Calculated properties

r²SCAN gives orthorhombic intermetallic CaLaZn10 in Pmmm a shear modulus μ of 46 GPa and an elastic modulus of 115 GPa.
r²SCAN gives a (01-11) slab of trigonal titanium manganese arsenide TiMnAs2 in P-3m1 a surface energy γ of 1.1 J/m2.
r²SCAN gives a (110) slab of orthorhombic thulium cobalt germanide TmCoGe2 in Cmcm (no spin) an electron work function of 3.6 eV.
r2SCANh gives α-strontium aluminate a static ε_r of 9.
r2SCAN+rVV10 gives AlTe in P63/mmc an a-axis lattice thermal conductivity at 300 K (r2SCAN, phonon BTE) of 24.44 W/(m·K), a lattice thermal conductivity along the b axis at 300 K (BTE, r2SCAN) of 24.44 W/(m·K), a phonon thermal conductivity along the c axis at 300 K from r2SCAN Boltzmann transport calculations of 1.78 W/(m·K), a phonon mean free path at 50% cumulative lattice thermal conductivity at 300 K (BTE, r2SCAN) of 103.4 nm, an isotope-pure κ_ph at T = 300 K, averaged over directions (BTE, r2SCAN) of 19.11 W/(m·K) and a four-phonon scattering rate of heat-carrying phonons normalized to their total rate at 300 K (Boltzmann equation, r2SCAN functional) of 14.7 %.
Boltzmann equation in r2SCAN+rVV10 gives CsTmHgS3 in Cmcm a Wigner coherence term as a fraction of the total lattice thermal conductivity at 300 K (r2SCAN, Boltzmann transport) of 8.12 %, a κ_L,max/κ_L,min at 300 K (r2SCAN, BTE) of 3.44, a lowest principal lattice thermal conductivity at 300 K from the phonon Boltzmann equation with r2SCAN force constants of 0.59 W/(m·K), a mean relative spectral width of the phonon modes at 300 K from Boltzmann transport theory at the r²SCAN level of 3.08 % and a r²SCAN+rVV10 κ_l,avg at T = 300 K of 1.31 W/(m·K).
G₀W₀@r2SCAN predicts that trigonal intermetallic Li6Sr2Mg in P-3m1 has a G0W0 electron lifetime at 2 eV of 2.7 fs, a mean free path for inelastic scattering of 2 eV electrons at the G0W0 level of 1.2 nm, a mean free path for inelastic scattering of 5 eV electrons at the G0W0 level of 0.3 nm, a quasihole lifetime at 2 eV from one-shot GW of 1.8 fs and an inelastic mean free path (IMFP) of 2 eV holes from G₀W₀ of 0.8 nm.
r2SCAN+U predicts that monoclinic CuTi2O2(PO4)2 in P2_1/c has a ρ of 3.59 g/cm³ and a ΔE vs. competing phases of -3 meV per atom. In experiments on it, the density is 3.71 g/cm³ (α, powder).
HSE06 predicts that hexagonal K3Se2S in P-62m has a calculated smallest direct gap of 2.23 eV.
Boltzmann equation in r2SCAN+rVV10 predicts that Ba3ThSe7 in Imm2 has a Wigner coherence term as a fraction of the total lattice thermal conductivity at 300 K (r2SCAN, Boltzmann transport) of 8.38 %, a κ_L,max/κ_L,min at 300 K (r2SCAN, BTE) of 1.34, a lowest principal lattice thermal conductivity at 300 K from the phonon Boltzmann equation with r2SCAN force constants of 1.32 W/(m·K), a mean relative spectral width of the phonon modes at 300 K from Boltzmann transport theory at the r²SCAN level of 1.88 % and an isotropic average of the lattice thermal conductivity tensor at 300 K (Boltzmann transport, r2SCAN meta-GGA) of 1.50 W/(m·K).
HSE06 gives tetragonal ordered GaSb0.5P0.5 in P-4m2 a total magnetic moment per atom of 0.0 μB/atom.
r²SCAN gives monoclinic Mn2CrI4Br2 in C2/m a maximum local moment m_max of 4.48 μ_B, a magnetisation μ_0M of 0.00 T and a lowest energy among non-FM spin configurations, referenced to FM of -4 meV per magnetic atom.